{"compound": "In3AsSe3", "space_group": "Cm", "method": "r2SCAN's bands fitted to HSE06's (with spin-orbit coupling)", "E_CBM − E_VBM of the bands used (HSE06+SOC) [eV]": 0.91}
{"compound": "dimorphite (tetraarsenic trisulfide)", "space_group": "Pnma", "system": "(031) surface plane", "method": "r2SCAN+rVV10", "specific surface energy [J/m²]": 0.17}
{"compound": "HfScGe4", "space_group": "Amm2", "system": "(113) surface plane", "method": "DFT (r2SCAN)", "specific surface energy [J/m²]": 1.25}
{"compound": "CrB-type GaLa", "method": "r2SCAN, from the optical spectrum", "plasma frequency of the conduction electrons [eV]": 2.37}
{"compound": "Ti2CaO4", "space_group": "Cmcm", "system": "(001) surface plane", "method": "r2SCAN+rVV10", "specific surface energy [J/m²]": 1.70}
{"compound": "Zn4BeS5", "space_group": "I-4m2", "system": "temperature: 300", "method": "self-consistent phonons (a learned potential corrected by r2SCAN+rVV10, on DFT's structure as the potential relaxed it when warm)", "static frequency of the softest supercell mode at 300 K from SCPH with an r2SCAN-corrected MLIP [cm-1]": 23, "static frequency of the softest cell-doubling mode at 300 K (SCPH, r2SCAN-corrected potential) [cm-1]": 42, "static frequency of the lowest Γ-point optical phonon at 300 K from SCPH with an r2SCAN-corrected potential [cm-1]": 71, "SCPH static frequency of the lowest Γ-point optical mode (if polar) at 300 K with an r2SCAN-corrected MLIP [cm-1]": 71, "lattice anharmonicity σ for thermal plus zero-point displacements at 300 K by SCPH with an r2SCAN-corrected machine-learning force field": 0.24, "V(300 K) from SCPH with an ML potential corrected to r²SCAN [Å3/atom]": 18.46}
{"compound": "VTaC2", "space_group": "R-3m", "method": "DFT (PBEsol)", "mean atomic volume [Å3/atom]": 9.9}
{"compound": "Ti4FeZn", "space_group": "P4/mmm", "method": "r2SCAN, from the optical spectrum", "plasma frequency of the conduction electrons [eV]": 3.68}
{"compound": "Ag5MgCa12", "space_group": "Immm", "method": "DFT (r2SCAN)", "density [g/cm^3]": 3.01, "energy relative to competing phases [meV atom⁻¹]": 18, "cohesive energy per atom [eV per atom]": 2.47, "DOS at E_F [per eV per atom]": 0.84}
{"compound": "In3Sc5", "space_group": "P63/mcm", "method": "DFT (r2SCAN)", "total magnetic moment per atom [μB/atom]": 0.00}
{"compound": "barium metasilicate", "space_group": "C2/c", "method": "DFT (r2SCAN)", "bulk modulus B_0 [GPa]": 69}
{"compound": "Zr3O3N2", "space_group": "Cmcm", "method": "DFT (r2SCAN)", "density [g/cm^3]": 5.06, "energy relative to competing phases [meV atom⁻¹]": 7, "cohesive energy per atom [eV per atom]": 7.30}
{"compound": "Th2N2Te", "space_group": "I4/mmm", "method": "DFT (r2SCAN)", "r2SCAN Boltzmann-transport lattice thermal conductivity κ_l along the best-conducting direction at 300 K [W/(m·K)]": 14.46}
{"compound": "AlHf3O", "space_group": "Cmcm", "method": "the bands' velocities (r2SCAN, with PBEsol's spin-orbit correction)", "r2SCAN plasma frequency [eV]": 3.54}
{"compound": "CuLaBaTe3", "space_group": "Pnma", "method": "HSE06 with spin-orbit coupling where it matters, averaged at 300 K, over all directions", "⟨m_h*⟩ (HSE06) [m_e]": 0.64}
{"compound": "Ni4Ca3B4N3", "space_group": "I4/mmm", "method": "DFT (r2SCAN)", "width of the hyperbolic energy window [eV]": 0.20, "C*": 7, "CIELAB lightness": 74, "a* value": -2, "CIE 1976 colour parameter b*": 7, "lowest principal plasma energy [eV]": 1.51}